Calculations on the reaction Ti(N(CH3)2)Cl* → Ti(N(CH3)2)* + Cl* on Al-terminated γ-TiAl(110) with r2SCAN+rVV10//rev-vdW-DF2 (remark: this method puts whole depositions too far uphill; the energy of spin polarization is rev-vdW-DF2's; the slab's lower magnetic state isn't used) yield a ΔE_rxn (species adsorbed separately) of 1.08 eV. With optB88-vdW//rev-vdW-DF2, we obtain for the reaction CH3OH* → CH2OH* + H* on Ru(10-15) precovered with 1.8 PhEt per nm² (1.69 nm² cell, PhEt: ethylbenzene) (remark: not checked against measurements) a ΔE_rxn (species adsorbed separately) of -0.25 eV. With rev-vdW-DF2, we obtain for the reaction cyclo[CH2CH2CHCHCH]* → CpH* + H* on Ni(111) (remark: not checked against measurements) a ΔE_rxn (species adsorbed separately) of -0.30 eV. With r2SCAN+rVV10//rev-vdW-DF2, we obtain for scission of surface-bound MoO(C2H5)F3 into surface-bound MoOF3 and C2H5 on Mo(110) (remark: this method puts whole depositions too far uphill) a ΔE_rxn (species adsorbed separately) of -0.63 eV. Calculations on the CH3N_ads → CH3_ads + N_ads step on the Ru/Si-terminated surface of CsCl-type RuSi(110) with rev-vdW-DF2 (remark: not checked against measurements) yield a ΔE_rxn (species adsorbed separately) of 0.78 eV. With RPBE//rev-vdW-DF2, we obtain for the reaction Mo(N(CH3)2)3(NH3)* → Mo(N(CH3)2)3* + NH3* on Mo/N-terminated β-Mo2N(001) (remark: this method puts whole depositions too far uphill; the program warned about an electronic state) a ΔE_rxn (species adsorbed separately) of -1.59 eV. With ωB97M-V//r2SCAN+rVV10, we obtain for the reaction [C2H3O2]* + Ru(tmm)(CO)3 → [C2H3O2]Ru(tmm)(CO)2* + CO (Ru(tmm)(CO)3 = tricarbonyl(trimethylenemethane)ruthenium) at a full inhibitor layer of acetic acid (bound by AcOH + NH2* → C2H3O2* + NH3; 4.3 per nm²), less one molecule per cell, on a-Si3N4 slab terminated by NH2 (4.3 nm⁻²) and NH (4.3 nm⁻²) (simulation cell cross-section 1.16 nm²) (remark: not checked against measurements; its edge-sharing tetrahedra may be unusually reactive; one patch of a glass that a learned potential made; the slab has a lower form) an energy of the adsorbed products relative to the separated reactants of 0.33 eV and a reaction energy to the fully separated products, referenced to the separated reactants of 0.64 eV. Calculations on the reaction C4H10O3P* → C4H10O2P* + O* at a full inhibitor layer of butylphosphonic acid (bound by BuPO3H2 → PC4H10O3* + H*; 3.8 per nm²) on bare C54-phase TiSi2(001) (simulation cell cross-section 1.57 nm²) with rev-vdW-DF2//r2SCAN+rVV10 (remark: r2SCAN+rVV10 missed its lab check on layers' densities and losses; the products may lie far above their lowest places; the slab has a lower form) yield a ΔE_rxn (adsorbed products) of 0.26 eV. Calculations on the reaction I* + H* → HI(g) (recombinative desorption) at neighbouring atoms of two dimers in one row (Ge-I and Ge-H) on otherwise bare Si(001)-(2×1) (periodic surface cell, 2.36 nm²) with r2SCAN+rVV10 (remark: not checked against measurements; a state with two lone dangling bonds may have a lower, spin-polarized form) yield an energy change of reaction, final state = separated products of 2.18 eV. With r2SCAN+rVV10//rev-vdW-DF2, we obtain for CH3CCH* dissociation to CH3CC* + H* on Si-terminated IrSi(011) (cell axes ordered b < a < c) (remark: not checked against measurements) a ΔE_rxn (species adsorbed separately) of 0.38 eV. Calculations on the reaction [CH2O3S]H* + RuO4 → [CH2O3S]ORuO2(OH)* at a full inhibitor layer of methanesulfonic acid (bound by MeSO3H + OH* → CH3SO3* + H2O; 3.4 per nm²) on amorphous SiO2 with 4.1 OH/nm² (simulation cell cross-section 1.45 nm²) with r2SCAN+rVV10 (remark: not checked against measurements; one patch of a glass that a learned potential made; the slab has a lower form) yield an energy of the adsorbed products relative to the separated reactants of -1.20 eV. Calculations on the reaction MoH(Cp)* → Mo(Cp)* + H* on Si-terminated hexagonal MoSi2(10-11) with rev-vdW-DF2 (remark: this method puts whole depositions too far uphill) yield a ΔE_rxn (species adsorbed separately) of 0.00 eV. Calculations on the reaction Nb-O + H2O → Nb-OH + H-O of one molecule with one Nb-O bond in a-Nb2O5 (local geometry of one bond selected for a low transition state: length 3.99 Å, Nb–O–Nb angles involving it 55° and 167°, 6 O nearest neighbours at the attacked Nb, 2 Nb at the leaving O) with r2SCAN on r2SCAN+rVV10 geometries (remark: the same calculation in r2SCAN+rVV10 missed its lab check on reaction energies; a learned potential made the glass; other bonds change too; the search is unsure in glasses with a metal; the molecule splits at another bond first; the attacked bond doesn't fully break; counted from a lower form of the glass) yield a ΔE_rxn (vs. free molecule + empty glass, negative = favourable) of -0.80 eV. Calculations on the dissociation of adsorbed Ta(NH3)Cl3 to adsorbed TaCl3 and NH3 on N-terminated ε-TaN(10-11) with optB88-vdW//rev-vdW-DF2 (remark: this method puts whole depositions too far uphill) yield a ΔE_rxn (species adsorbed separately) of -0.51 eV. Calculations on the reaction Si-H + H2 → Si-H + H2 of one molecule with one Si-H bond in hydrogenated amorphous silicon carbonitride (SiCN:H) with 39% H (modelled as Si36N22C28H54) (mean over 3 typical bonds) with r2SCAN on r2SCAN+rVV10 geometries (remark: the same calculation in r2SCAN+rVV10 missed its lab check on reaction energies; the glass is a bond-switching model; an exchange, so it measures only a rearrangement of the glass) yield a ΔE_rxn (vs. free molecule + empty glass, by-product removed to the gas phase, negative = favourable) of 0.00 eV. With r2SCAN+rVV10, we obtain for the reaction HfCl3* → HfCl2* + Cl* (further dissociation; following HfCl4 → HfCl3* + Cl*; the grafted Hf is bonded to two Si of the surface) on bare Si(100)-p(2×2), buckled-dimer reconstruction (periodic surface cell, 1.18 nm²) (remark: not checked against measurements) an energy of reaction of -0.21 eV and a ΔE_r to the product at the lowest-energy site found of -0.36 eV. Calculations on the reaction O-H* + (O)2MoCl3* → (O)3MoCl2* + HCl (later ligand exchange; following O-H* + MoCl5 → O-MoCl4* + HCl and then O-H* + O-MoCl4* → (O)2MoCl3* + HCl; the grafted Mo is bonded to two O and one OH of the surface) on OH-terminated α-Al2O3(0001) with a bridging-OH coverage of 15.3 per nm² (periodic surface cell, 1.37 nm²) with RPBE//r2SCAN+rVV10 (remark: not checked against measurements; the initial surface has a lower form) yield an energy change of reaction, final state = separated products of 0.29 eV and a reaction energy to the adsorbed products, before desorption of 0.18 eV. With RPBE//rev-vdW-DF2, we obtain for the elementary step CH3NH* → CH3* + NH* on Si-terminated PtSi(011) (b < a < c setting) (remark: not checked against measurements; the surface itself rearranges) a ΔE_rxn (species adsorbed separately) of 0.00 eV. Calculations on the reaction acac* + HCOOH* → Hacac* + HCOO* on Rh(211) (Hacac: acetylacetone (enol), acac: acetylacetonate) with optB88-vdW//rev-vdW-DF2 (remark: not checked against measurements) yield a ΔE_rxn (species adsorbed separately) of -0.56 eV. Calculations on the reaction [CHO2]* + MoCl5 → Cl* + [CHO2]MoCl4* at a full inhibitor layer of HCOOH (bound by HCOOH → CHO2* + ½ H2; 5.6 per nm²) on clean (100)-oriented TiN surface (simulation cell cross-section 1.78 nm²) with optB88-vdW//r2SCAN+rVV10 (remark: not checked against measurements; its electronic state is in doubt) yield an energy of the adsorbed products relative to the separated reactants of -1.27 eV. Calculations on the reaction Mo(NMe2)4 → Mo(NMe2)3* + NMe2* (Mo(NMe2)4 = tetrakis(dimethylamido)molybdenum) on bare Co(0001) (0.84 nm² cell) with optB88-vdW//r2SCAN+rVV10 (remark: not checked against measurements) yield an energy of the adsorbed products relative to the separated reactants of -2.71 eV. With RPBE//rev-vdW-DF2, we obtain for the decomposition of surface-bound AlH3Cl to surface-bound AlH3 and chlorine adatom on Cu(111) (remark: this method puts whole depositions too far uphill) a ΔE_rxn (species adsorbed separately) of 0.70 eV. With ωB97M-V//r2SCAN+rVV10, we obtain for the reaction O-H* + Si(nPr)(OMe)3 → O-Si(nPr)(OMe)2* + MeOH (Si(nPr)(OMe)3 = trimethoxy(propyl)silane) on amorphous TiO2 with 4.1 OH/nm² (simulation cell cross-section 1.46 nm²) (remark: not checked against measurements; one patch of a glass that a learned potential made) an energy of the adsorbed products relative to the separated reactants of -0.92 eV, a reaction energy to the fully separated products, referenced to the separated reactants of -0.47 eV, an overall reaction energy, separated reactants to separated products (annealed surface) of -0.63 eV and a product desorption energy of 0.45 eV. With HSE06-D3(BJ)//r2SCAN+rVV10, we obtain for the ligand transfer F* + BCl3 → Cl* + BFCl2, which hands Cl to a top Ga atom (originally bonded to 5 F) on GaF3(01-12) slab at its fivefold-coordinated site (2.01 nm^2 surface supercell) (remark: not checked against measurements; the ligand ends on another atom) an energy of the separated products relative to the separated reactants of -0.85 eV and a desorption energy (E_des) of the gas-phase product of 0.02 eV. With RPBE//rev-vdW-DF2, we obtain for the reaction CCC* → C2* + C* on Ir(111) (remark: not checked against measurements) a ΔE_rxn (species adsorbed separately) of -0.40 eV. With RPBE//rev-vdW-DF2, we obtain for the reaction Al(Me-amd)Cl2* → Al(Me-amd)Cl* + Cl* on Al-terminated RuAl(100) (Me-amd: N,N'-dimethylacetamidinate) (remark: this method puts whole depositions too far uphill) a ΔE_rxn (species adsorbed separately) of 0.32 eV. Calculations on the reaction Cl* + H* → HCl(g) (recombinative desorption) at the two atoms of one dimer (Si-Cl and Si-H) on Si(001)-(2×1):H with one As atom immediately below the reaction site, which is itself not part of the H coverage (periodic surface cell, 2.36 nm²) with rev-vdW-DF2//r2SCAN+rVV10 (remark: not checked against measurements) yield a reaction energy to the adsorbed products, before desorption of 1.85 eV. With HSE06-D3(BJ)//r2SCAN+rVV10, we obtain for the reaction HfCl3* → HfCl2* + Cl* (further dissociation; following HfCl4 → HfCl3* + Cl*; the grafted Hf is bonded to two Ge of the surface) on bare Ge(100)-p(2×2), buckled-dimer reconstruction (periodic surface cell, 1.28 nm²) (remark: not checked against measurements; other bonds change too) an energy of reaction of 0.32 eV. With r2SCAN+rVV10//rev-vdW-DF2, we obtain for the surface reaction Al(CH3)3Cl(ads) + WCl4(ads) → Al(CH3)2Cl(ads) + W(CH3)Cl4(ads) on W(110) (remark: this method puts whole depositions too far uphill; a bond is so stretched that an adsorbate may be little more than its pieces) a ΔE_rxn (species adsorbed separately) of 0.45 eV. Calculations on the reaction CH3* + H* → CH4(g) (recombinative desorption) at two neighbouring top atoms (Ga-CH3 and Ga-H) on otherwise H-covered GaN(0001), with one Al atom in the nearest like top site that isn't bonded to the site (H on three top atoms in four, 1.05 nm² cell) with rev-vdW-DF2//r2SCAN+rVV10 (remark: not checked against measurements) yield an energy change of reaction, final state = separated products of 1.94 eV, a reaction energy to the adsorbed products, before desorption of 1.72 eV and an E_des of the gaseous product of 0.22 eV. With rev-vdW-DF2, we obtain for the reaction SiCl2I* → SiCl2* + I* on Si-terminated NiSi2(111) (remark: not checked against measurements) a ΔE_rxn (species adsorbed separately) of -0.02 eV. With rev-vdW-DF2 on r2SCAN+rVV10 geometries, we obtain for the reaction Si-O + HF → Si-F + H-O of one molecule with one Si-O bond in a-Zn2SiO4 (local environment of one typical 1.61 Å bond: 4 O around the attacked Si, 1 Si and 2 Zn around the leaving O, whose remaining bonds make 130° and 139° with that bond) (remark: the same calculation in r2SCAN+rVV10 missed its lab check on reaction energies; a learned potential made the glass; other bonds change too; the search is unsure in glasses with a metal; the molecule splits at another bond first; the attacked bond doesn't fully break) a ΔE_rxn (vs. free molecule + empty glass, negative = favourable) of 0.01 eV.